Simulation summary

β-gallium sesquioxide (C2/m, monoclinic), Cd atom occupying a Ga lattice site (Cd_Ga), octahedral Ga site, charge -1; PBEsol; nearest-neighbor Cd–O distance: 2.15 Å; Cd–O stretching force constant for the nearest O atom: 7.2 eV/Å²; cadmium–oxygen separation for the 2nd to 3rd closest neighbouring oxygen atoms: 2.19 Å; radial force constant k_r between Cd and each of the 2nd to 3rd closest neighbouring O atoms: 6.2 eV/Å²; separation between cadmium and its 4th closest neighboring oxygen atom: 2.27 Å; Cd–O stretching force constant for the 4th nearest O atom: 4.1 eV/Å²